{"compound": "orthorhombic CuAgNiCo", "space_group": "Pmm2", "system": "+1% uniaxial strain along [001]", "method": "MACE-MPA-0 (machine-learned potential)", "energy relative to the unstrained structure [meV per atom]": 0.572, "tension-positive uniaxial stress [GPa]": 1.367}
{"compound": "tetragonal Fe₄V₃", "space_group": "I4/mmm", "method": "MACE-MPA-0 (machine-learned potential)", "enthalpy of formation [eV/atom]": -0.10}